DFT (LDA) gives GaIn2Cu3O6 in C2/m (remark: doubtful: it includes the strain energy of another functional's geometry) an enthalpy of formation of -1.4 eV per atom.

rSCAN gives CsCl-type AlOs a volume of 13 Å3/atom.